Computed values

- Ru at a Σ = 11 (332)[1$\bar{1}$0] symmetric tilt GB in body-centred cubic Mo, substituting for Mo 0.7 Å from the boundary plane, one solute atom per 0.93 nm²: r²SCAN (remark: this method missed its lab check) segregation energy from a substitutional site in bulk Mo (negative if bound) -1.33 eV